Q: What does GGA-PBE give for O6 Sn1 Sr2 Ti1 (Fm-3m, No. 225) (remark: doubtful)?
A: The average electron effective mass is 2.96 m_0.

Q: What does LAK give for K2PbSnO3 (C2)?
A: The average electron effective mass is 0.49 m_0.

Task: estimate the BLYP result for Al2 Bi1 O6 Sc1 (I-42m, No. 121).
Answer: average electron effective mass 0.33 m_0

Task: estimate the GLLB-SC result for Li1 Na1 Nb2 O6 (R3, No. 146).
Answer: average electron effective mass 1.55 m_0

Q: What does GGA-PBE give for ordered Zr0.25Ti0.75O2 (P1, No. 1) (under biaxial strain of +0.5% in the (001) plane)?
A: The average electron effective mass is 0.76 m_0.

Task: estimate the PBE+D3(BJ) result for ordered CuCl0.5I0.5 (P3m1, No. 156).
Answer: average electron effective mass 0.21 m_0

Q: What does rev-vdW-DF2 give for ordered GeS0.25Se0.75 (Pm, No. 6)?
A: The average electron effective mass is 0.23 m_0.

Task: estimate the r²SCAN+rVV10 result for Ge1 Hf1 O8 Si2 (P3m1, No. 156).
Answer: average electron effective mass 0.66 m_0

Q: What does WC give for Br4 Ge1 Pb1 (C2/m, No. 12) (remark: doubtful)?
A: The average electron effective mass is 0.34 m_0.

Q: What does r²SCAN+rVV10 give for lithium calcium germanate (I-42m, No. 121) (under biaxial strain of -0.5% in the (001) plane)?
A: The average electron effective mass is 0.48 m_0.

Q: What does GGA-PBE give for Hf1 Mg2 O6 Sn1 (P4/mmm, No. 123)?
A: The average electron effective mass is 0.24 m_0.

Task: estimate the GGA-PBEsol result for Al2 La1 O6 Y1 (P4/mmm, No. 123).
Answer: average electron effective mass 0.49 m_0